Calculations on Ba4Mo14N21 in P-6 with r2SCAN meta-GGA yield a formation energy of -0.8 eV per atom. With r²SCAN+rVV10, we obtain for InGeSe₃ in P-31m a formation energy of -0.5 eV per atom. With r²SCAN+rVV10, we obtain for FeTh₈Ru₇Te₈ in F-43m a formation energy of -0.8 eV per atom. Calculations on MgCrPt₄ in P4/mmm with r2SCAN meta-GGA yield a formation energy of -0.5 eV per atom. Calculations on MgBe₄Se₂S₃ in Cmc2₁ with r²SCAN+rVV10 yield a formation energy of -1.2 eV per atom. Calculations on Ba₃Y₄O₉ in R3 with r2SCAN meta-GGA yield a formation energy of -3.5 eV per atom. Calculations on ScPd₄Cd₃ in I4/mmm with r2SCAN meta-GGA yield a formation energy of -0.6 eV per atom. Calculations on Cs2RbPd3In5 in P-3m1 with r²SCAN+rVV10 yield a formation energy of -0.4 eV per atom. Calculations on Sr₃Fe₂O₆ in Cc with r²SCAN+U yield a formation energy of -2.5 eV per atom. As measured, Sr3Fe2O6 (I4/mmm) has a formation enthalpy of -684.6 kcal/mol (298 K). Calculations on LiNi2TiSi2O8 in Pc with r²SCAN+U yield a formation energy of -2.5 eV per atom. Calculations on Ac₅OsS₄ in C2/m with r2SCAN meta-GGA yield a formation energy of -1.8 eV per atom. Calculations on SrPd₂Ge₂ in I4/mmm with r2SCAN meta-GGA yield a formation energy of -0.7 eV per atom. With r²SCAN+rVV10, we obtain for Ca₁₅Mg₆Sb₄As₂S₁₂ in C2/m a formation energy of -1.8 eV per atom. With r²SCAN+rVV10, we obtain for K₂Sc₆Te₉ in P-62m a formation energy of -1.4 eV per atom. With optB86b-vdW, we obtain for CsLiAl3SbTe4 in Pmm2 a formation energy of -0.6 eV per atom. Calculations on LiSr₂(SO₄)₂(OH) in P3₁ with r2SCAN meta-GGA yield a formation energy of -2.2 eV per atom. Calculations on Zn₂InGaO₅ in R3m with r²SCANh yield a formation energy of -1.8 eV per atom. With r2SCAN meta-GGA, we obtain for Gd₂O₃ in R-3m a formation energy of -3.6 eV per atom. Experimentally, Gd2O3 (Ia-3) has a formation enthalpy of -3.7718 eV/atom (298.15 K). With HSE06 hybrid DFT, we obtain for Mg3MoN4 in I-43m a formation energy of -0.7 eV per atom. Calculations on LaThNiN in Cmcm with DFT-LDA yield a formation energy of -1.0 eV per atom. With HSE06 hybrid DFT, we obtain for BeSi₄O₉ in C2 a formation energy of -2.9 eV per atom. Calculations on Hf₅Ta₂SnC₆Sb in R3m with r2SCAN meta-GGA yield a formation energy of -0.8 eV per atom. Calculations on NaScTiO₄ in Pnma with r2SCAN meta-GGA yield a formation energy of -3.2 eV per atom. With r2SCAN meta-GGA, we obtain for SrScHf₂N₄ in R-3m a formation energy of -1.9 eV per atom.